Formula  Space group  System  Method  Result  lab value
C2H11P2O2N  Cm  -  r2SCAN+D4  net magnetic moment 0.00 μB/atom  -
Ca4N3  Fd-3m  -  r2SCAN  density 2.60 g/cm³; energy above competing phases 139 meV/atom; cohesive energy 4.03 eV/atom; states at Fermi level 0.80 per eV per atom  -
CsBiTe2  R-3m  -  HSEsol  volume 39.3 Å³/atom  -
MgZnS2  P6_3mc, No. 186  -  r2SCAN  net magnetic moment 0.00 μB/atom  -
Li3Ta2S4Cl  R-3m  -  r2SCAN  volume 15.7 Å³/atom  -
C2H2NBr2  P-1, No. 2  -  r2SCAN+D4  density 2.86 g/cm³  -
anhydrite (CaSO4)  Cmcm  -  r2SCAN  density 2.97 g/cm³; energy above competing phases -255 meV/atom; cohesive energy 5.13 eV/atom  density 3 g/cm³ (anhydrite), cohesive energy 2887.8 kJ/mol (298 K, standard enthalpy of atomisation)
AlCrVS4  Pmc2_1, No. 26  -  r2SCAN  volume 19.0 Å³/atom  -
LiTiCl3  R3c, No. 161  -  r2SCAN+U+rVV10  density 2.64 g/cm³  -
MnIn4Cr3O14  R-3  -  r2SCAN+U  formation energy -1.92 eV/atom  -
Mg4V4B6O5  R-3m  -  PBE  formation energy -1.64 eV/atom  -
CaHo2S4  I-42d, No. 122  no spin  PBE  density 5.67 g/cm³  CaHo2S4 (orthorhombic, Pnma): density 5.1 g/cm³
Pt3BrCl5  C2, No. 5  -  HSE06, on the structure from rev-vdW-DF2  electronic permittivity in HSE06 4.39  -
Ca2Mn2AsCl5  P-3m1, No. 164  -  r2SCAN+U+rVV10  density 2.79 g/cm³; energy above competing phases 72 meV/atom  -
Na5In2Te6  Cmc21  -  HSE06  calculated least direct gap 1.71 eV  -
D03 LaMg3  -  -  r2SCAN  net magnetic moment 0.00 μB/atom  -